formula; case; method; average anion displacement relative to the cations [Å]; path-averaged effective charge of an anion [e]
polar orthorhombic (Pca21) Hf0.5Zr0.5O2 with Ti on 3.12% of the cation sites; stress-free, one quasi-random Zr16Hf15TiO64 cell, uniform polarization reversal with the polar and spacer layers swapping roles; r²SCAN+rVV10; 0.571; -1.96